DFT results

hydroxylated monoclinic HfO2 (-111) facet with 2.3 terminal OH and 2.3 μ-OH groups per nm², C atom (in a molecule with no bond to the surface; bonded to 3 C and Ru; one of 2 alike) of intact adsorbed Ru(EtCp)2, at a coverage of 0.76/nm²; HSE06 ΔSCF on r2SCAN+rVV10 geometries (remark: its lab check passed, but had no case like this); BE(C 1s) relative to E_vac of the surface prior to adsorption (single-line experimental calibration): 289.84 eV
amorphous Ga-Zn oxide (Ga:Zn = 1:1), O atom (bonded to 1 Ga and 3 Zn at 1.88 to 2.09 Å), defect-free, quenched sample 6; HSE06 on r2SCAN geometries (remark: such values missed their lab check; a learned potential made the glass); ¹⁷O quadrupole coupling C_Q (eQV_zz/h): -2.74 MHz
F diffusion along the Σ5(210)[001] symmetric tilt GB in bcc W; PBEsol (remark: the same calculation in r2SCAN missed its lab check); activation energy for diffusion along [001] (including any defect formation energy): 0.78 eV; activation energy for diffusion along [1-20] (including any defect formation energy): 2.26 eV; minimum activation energy over directions, referenced to bulk diffusion: -0.26 eV; Qgb,min − Q_bulk + E_seg: -3.43 eV
antipolar Pbca-Hf0.5Zr0.5O2 with 3.12% of the host cations replaced by magnesium and 1.56% of the oxygen sites left vacant to compensate, epitaxial constraint: polar phase (001), biaxial strain +1%, orientation of lowest energy for this phase, 1 SQS, Zr16Hf15MgO63; HSE06 on r2SCAN+rVV10 geometries (remark: not checked against measurements); calculated electronic band gap (counting any defect levels): 5.5 eV